Computed values

PBEsol gives tetragonal Ag2Cu (P4/mmm) a DOS near E_F (about ±0.4 eV) of 0.275 states/eV per atom.
PBEsol predicts that chromium at the manganese position in tetragonal MnFe7 (I4/mmm) (substitution level 1/4) (remark: doubtful) has a DOS near E_F (about ±0.4 eV) of 0.977 states/eV per atom, a spin polarization around the Fermi energy of 33.04 %, a total spin moment per cell of 60.77 Bohr magnetons and a maximum spin magnetic moment on a single atom of 2.381 Bohr magnetons.
r²SCAN-L gives Li2MgIr (P-43m) a DOS near E_F (about ±0.4 eV) of 0.329 states/eV per atom.
r²SCAN gives a neutral yttrium vacancy defect (site 5 of 5) in tetragonal LaY14Zr (P4/mmm) (simulation box of 32 atoms) a DOS near E_F (about ±0.4 eV) of 1.549 states/eV per atom.
PBEsol gives D022 WNi3 a DOS near E_F (about ±0.4 eV) of 0.676 states/eV per atom.
BEEF-vdW gives a neutral Al vacancy (site 1 of 2) in UNi2Al3 (Cmmm) (36-atom cell) a DOS near E_F (about ±0.4 eV) of 1.012 states/eV per atom, a total spin moment per cell of 0.000 Bohr magnetons and a maximum spin magnetic moment on a single atom of 1.992 Bohr magnetons.
PBEsol predicts that orthorhombic BaRh3Ge2 (Imma) has a DOS near E_F (about ±0.4 eV) of 0.405 states/eV per atom.
BEEF-vdW gives tetragonal LaCu2O4 (I4_1/a) a DOS near E_F (about ±0.4 eV) of 0.362 states/eV per atom, a spin polarization around the Fermi energy of 16.58 % and a maximum spin magnetic moment on a single atom of 0.262 Bohr magnetons.